a-InGaZnO₄ (cooling rate 270 K/ps), Ga atom (bonded to 4 O at 1.80 to 1.89 Å) (the lower in coupling of 2 such), defect-free, quenched sample 5
functional: DFT-r2SCAN
remark: such values missed their lab check; a learned potential made the glass
nuclear quadrupole coupling constant C_Q of ⁷¹Ga: 15.9 MHz
asymmetry parameter η of the electric field gradient tensor: 0.35

amorphous In-Ga-Zn oxide (In:Ga:Zn = 1:2:1), Ga atom (bonded to 4 O; 3.64 Å from the defect) at an O vacancy holding two H (charge 0; as two H on metals; the missing O was bonded to 1 Ga and 3 Zn; nearest metals Zn at 1.7 Å, Zn at 1.9 Å, Zn at 1.9 Å, Ga at 2.4 Å and In at 3.5 Å)
functional: DFT-r2SCAN
remark: such values missed their lab check; a learned potential made the glass; includes a lasting rearrangement of the glass
nuclear quadrupole coupling constant C_Q of ⁷¹Ga: 11.5 MHz
asymmetry parameter η of the electric field gradient tensor: 0.55

amorphous indium gallium zinc oxide with an atomic ratio of In:Ga:Zn = 2:1:1, Ga atom (neighbours O at 1.82, 1.85 and 1.92 Å; H at 1.61 Å; nearest metal Zn at 2.79 Å; 1.61 Å from the defect) at an O vacancy holding one H (charge +1; as H on metal; the missing O was bonded to 1 Ga and 2 Zn; nearest metals Ga at 1.9 Å, Zn at 2.0 Å, Zn at 2.8 Å, Zn at 3.0 Å and Zn at 3.3 Å)
functional: HSE06 on r2SCAN geometries
remark: such values missed their lab check; a learned potential made the glass
nuclear quadrupole coupling constant C_Q of ⁷¹Ga: 19.4 MHz
asymmetry parameter η of the electric field gradient tensor: 0.19

a-GaZnO (Ga:Zn = 5:1), Ga atom (bonded to 5 O; 3.12 Å from the defect) at an O vacancy (charge 0; the missing O was bonded to 3 Ga; nearest metals Ga at 1.5 Å, Ga at 1.9 Å, Ga at 2.5 Å, Ga at 3.1 Å and Ga at 3.5 Å)
functional: DFT-r2SCAN
remark: such values missed their lab check; a learned potential made the glass
nuclear quadrupole coupling constant C_Q of ⁷¹Ga: -21.3 MHz
asymmetry parameter η of the electric field gradient tensor: 0.49

amorphous In-Ga-Zn oxide (In:Ga:Zn = 1:1:4), Ga atom (bonded to 4 O; 2.97 Å from the defect) at an O vacancy (charge +2; the missing O was bonded to 1 In and 3 Zn; nearest metals In at 1.6 Å, Zn at 2.5 Å, Zn at 2.5 Å, Zn at 2.7 Å and Ga at 3.0 Å)
functional: DFT-r2SCAN
remark: such values missed their lab check; a learned potential made the glass
nuclear quadrupole coupling constant C_Q of ⁷¹Ga: 9.3 MHz
asymmetry parameter η of the electric field gradient tensor: 0.81

a-InGaO (In:Ga = 3:1), Ga atom (bonded to 5 O; to 4 O without the defect; 3.59 Å from the defect) at an O vacancy holding one H (charge -1; as H on metal; the missing O was bonded to 2 In and 1 Ga; nearest metals In at 2.0 Å, In at 2.0 Å, In at 3.4 Å, In at 3.4 Å and In at 3.5 Å)
functional: HSE06 on r2SCAN geometries
remark: such values missed their lab check; a learned potential made the glass; metals trap two of the electrons, and in HSE06 such forms are almost never as stable as charge +1
nuclear quadrupole coupling constant C_Q of ⁷¹Ga: -5.7 MHz

amorphous In-Ga-Zn oxide (In:Ga:Zn = 1:4:1), Ga atom (bonded to 6 O at 1.92 to 2.04 Å), defect-free, quenched sample 2
functional: HSE06 on r2SCAN geometries
remark: such values missed their lab check; a learned potential made the glass
nuclear quadrupole coupling constant C_Q of ⁷¹Ga: -6.7 MHz

amorphous indium gallium zinc oxide with an atomic ratio of In:Ga:Zn = 1:1:2, Ga atom (bonded to 4 O at 1.83 to 1.88 Å), defect-free, quenched sample 3
functional: DFT-r2SCAN
remark: such values missed their lab check; a learned potential made the glass
nuclear quadrupole coupling constant C_Q of ⁷¹Ga: 9.8 MHz
asymmetry parameter η of the electric field gradient tensor: 0.19

amorphous Ga₂O₃ (a-Ga₂O₃), Ga atom (bonded to 4 O at 1.86 to 1.88 Å), defect-free, quenched sample 1
functional: DFT-r2SCAN
remark: such values missed their lab check; a learned potential made the glass
nuclear quadrupole coupling constant C_Q of ⁷¹Ga: 19.0 MHz
asymmetry parameter η of the electric field gradient tensor: 0.16

amorphous indium gallium zinc oxide with an atomic ratio of In:Ga:Zn = 4:2:3, Ga atom (bonded to 4 O at 1.81 to 1.87 Å) (the higher in coupling of 2 such), defect-free, quenched sample 1
functional: LAK on r2SCAN geometries
remark: such values missed their lab check; a learned potential made the glass
nuclear quadrupole coupling constant C_Q of ⁷¹Ga: 12.9 MHz

a-InGaO (In:Ga = 1:1), Ga atom (bonded to 4 O and 1 H; to 5 O without the defect; 2.08 Å from the defect) at an O vacancy holding one H (charge +1; as H on metal; the missing O was bonded to 2 In and 2 Ga; nearest metals In at 2.2 Å, Ga at 2.4 Å, Ga at 2.4 Å, In at 2.8 Å and Ga at 3.4 Å)
functional: LAK on r2SCAN geometries
remark: such values missed their lab check; a learned potential made the glass
nuclear quadrupole coupling constant C_Q of ⁷¹Ga: 22.0 MHz

amorphous indium gallium zinc oxide with an atomic ratio of In:Ga:Zn = 2:1:3, Ga atom (bonded to 5 O and 1 H; to 5 O without the defect; 1.97 Å from the defect) at interstitial H (charge -1; as H on metal; nearest metals Ga at 1.6 Å, Ga at 2.0 Å, Zn at 2.6 Å, Zn at 3.1 Å and In at 3.3 Å)
functional: DFT-r2SCAN
remark: such values missed their lab check; a learned potential made the glass; usually not the lowest form at this charge
nuclear quadrupole coupling constant C_Q of ⁷¹Ga: 19.1 MHz
asymmetry parameter η of the electric field gradient tensor: 0.26

amorphous indium gallium zinc oxide with an atomic ratio of In:Ga:Zn = 2:2:1, Ga atom (bonded to 5 O; 3.86 Å from the defect) at interstitial H (charge -1; as H on metal; nearest metals In at 1.7 Å, In at 3.1 Å, In at 3.2 Å, Ga at 3.4 Å and Ga at 3.5 Å)
functional: DFT-r2SCAN
remark: such values missed their lab check; a learned potential made the glass; usually not the lowest form at this charge; includes a lasting rearrangement of the glass
nuclear quadrupole coupling constant C_Q of ⁷¹Ga: 15.4 MHz
asymmetry parameter η of the electric field gradient tensor: 0.41

a-InGaO (In:Ga = 1:5), Ga atom (bonded to 4 O at 1.80 to 1.88 Å) (the higher in coupling of 2 such), defect-free, quenched sample 1
functional: DFT-r2SCAN
remark: such values missed their lab check; a learned potential made the glass
nuclear quadrupole coupling constant C_Q of ⁷¹Ga: -16.0 MHz
asymmetry parameter η of the electric field gradient tensor: 0.71

amorphous In-Ga-Zn oxide (In:Ga:Zn = 10:1:1), Ga atom (bonded to 4 O at 1.82 to 1.87 Å), defect-free, quenched sample 1
functional: LAK on r2SCAN geometries
remark: such values missed their lab check; a learned potential made the glass
nuclear quadrupole coupling constant C_Q of ⁷¹Ga: -14.2 MHz

amorphous indium gallium zinc oxide with an atomic ratio of In:Ga:Zn = 2:3:1, Ga atom (bonded to 5 O at 1.87 to 2.05 Å), defect-free, quenched sample 2
functional: HSE06 on r2SCAN geometries
remark: such values missed their lab check; a learned potential made the glass
nuclear quadrupole coupling constant C_Q of ⁷¹Ga: -20.4 MHz